Formula, Case, Method, Remark, ¹⁴N isotropic hyperfine coupling constant [MHz], b(¹⁴N) in A∥ = a + 2b [MHz]
β-Si3N4, "Ge–vacancy complex (Ge_Si–V_N), charge -2, spin 1/2, on the N site with 3 Si at a mean 1.74 Å, about Cs symmetry, nucleus: N with 3 Si at 1.73 to 1.74 Å, 3.52 Å from the atom with the most spin, mean of 2 alike", r²SCAN on HSE06 geometries, in a test radical the isotropic part was over 25% off the all-electron value, 1.65, 0.44